Simulation summary

When Sb substituting for Se (next to 4 Hg) in MgHg3Se2Te2 [Pmm2] (1 in 8) is calculated with PET-OMat-S (machine-learned potential), the energy of substitution is 0.91 eV. When the (001) surface of NbIr [Pmma] (14.5 Å film) is calculated with PBEsol, the WF is 4.46 eV. When Au replacing Ge (Au_{Ge}) (6-fold site) in CaGe2O5 [Pbam] (1 in 8) is calculated with r2SCAN, the net spin magnetic moment per cell is 1 μB and the highest spin magnetic moment among all atomic sites is 0.365 μB. When the Bi2NiAu (10-10) surface [P-3m1] (7.5 Å film) is calculated with r2SCAN+rVV10, the N(E) within ~0.2 eV of EF is 0.564 states/eV per atom. We ran HSE06 on C replacing P (C_{P}) (next to 2 Pd and 2 Si) in PdSi2P3 [Imm2] (1 in 15) and found that its energy of substitution is 1.96 eV. When a neutral Mo vacancy (V_{Mo}) (next to 12 Al) in Al9CuMo2 [P312] (36-atom cell) is calculated with v2-sregTM, the N(E) within ~0.4 eV of EF is 0.463 states/eV per atom. When ordered Ca5N2Se1.5S0.5 [P1] is calculated with HSE06, the enthalpy of formation is -1.34 eV/atom. When a 2D slab of ordered In0.5Ga0.5S0.25Se0.75 [Pm] (2 layers) is calculated with r2SCAN (remark: doubtful), the electron affinity is 4.36 eV. We ran PBEsol on a neutral P vacancy in SrAuP [I-4m2] (30-atom cell) and found that its N(E) within ~0.4 eV of EF is 0.243 states/eV per atom. When the BiMgBaH (100) surface [P4/nmm] (7.1 Å film) is calculated with LDA (remark: doubtful: it includes the strain energy of another functional's geometry), the surface energy σ is 0.70 J/m². When VTa3Hf2C6 [P3m1] is calculated with r2SCAN, the length of lattice vector a is 3.171 Å and the unit-cell parameter c is 15.40 Å. We ran PBEsol on a neutral Ge vacancy (site 2 of 3) in Ti3Nb3Ge4 [Amm2] (40-atom cell, from the pure elements) and found that its defect formation energy is 3.09 eV. We ran PET-OMat-S (machine-learned potential) on CoIr4 [R-3m] and found that its bulk modulus B0 is 295 GPa. When Ag replacing Cu (Ag_{Cu}) in FeInCu2Se4 [I-42m] (1 in 8) is calculated with sX-LDA, the net spin magnetic moment per cell is 20 μB and the highest spin magnetic moment among all atomic sites is 4.361 μB. We ran PBEsol on Np2SO [P4/mmm] and found that its bulk modulus B0 is 134 GPa. We ran r2SCAN-L on Mo5B2P [Fmmm] and found that its N(E) within ~0.4 eV of EF is 0.656 states/eV per atom. We ran M11 on KSO4 [P-1] and found that its theoretical largest spacing between adjacent energy levels near the Fermi level is 12.20 eV and its theoretical energy gap between occupied and unoccupied states is 12.20 eV. When the ordered Ta0.5Nb0.5Ge2 (110) surface [C2/m] (9.4 Å film) is calculated with HSE12+SOC, the theoretical band gap is 0.00 eV. When ordered Sc2SiTe0.75Se0.25 [R-3m] is calculated with PBEsol, the enthalpy of formation is -1.03 eV/atom. When Mo5VNb2 [I4/mmm] is calculated with PET-MAD-S 1.6 (machine-learned potential), the Hill shear modulus is 73.84 GPa, the Young's modulus E in the Hill approximation is 189.7 GPa, the c11 is 280.8 GPa, the c12 is 86.08 GPa, the c13 is 80.28 GPa and the c33 is 265.4 GPa. We ran r2SCAN+D3(BJ) on a 2D slab of ordered HfS1.25Se0.25Te0.5 [Pm] (1 layer) and found that its ionization potential (IP) is 5.17 eV. We ran r2SCAN+D4 on the Zn2Cu3Mg (10-10) surface [P6_3/mmc] (10.8 Å film) and found that its WF is 4.29 eV. We ran r2SCAN on the neutral C interstitial (C_{i}) in C15 Al2Sc [Fd-3m] (24-atom cell, Sc-rich) and found that its defect formation energy is 1.63 eV. We ran r2SCAN on the ZrScSe (100) surface [P4/nmm] (11.3 Å film) and found that its WF is 3.26 eV.